## S4 Sb4 Se4 Si1 (Imm2, orthorhombic)
PBEsol+D3 results
energy of mixing from Sb4SiSe8 and Sb4SiS8 in the F-43m structure: 4.200 meV/atom